{"compound": "a Si dangling bond (backed by two Si and one O) with added F near the interface of SiO2 on Si0.75Ge0.25(001) strained to Si", "system": "0.8 Å into the Si0.75Ge0.25 from interface 2", "method": "HSE06 hybrid DFT", "remark": "one site in one model; the site was built around H, so may be tight; a lower structure may be missing; not checked against measurements", "Eb,F (positive if bound) w.r.t. interstitial F 8.4 Å into Si0.75Ge0.25 at EF = EV(Si0.75Ge0.25) [eV]": 2.30, "ΔEb (positive if bound) with respect to F_i 8.4 Å deep in the Si0.75Ge0.25, EF at midgap(Si0.75Ge0.25) [eV]": 3.07, "binding energy (bound if positive) versus interstitial F at a depth of 8.4 Å in Si0.75Ge0.25, Fermi energy at the CBM of Si0.75Ge0.25 [eV]": 2.83}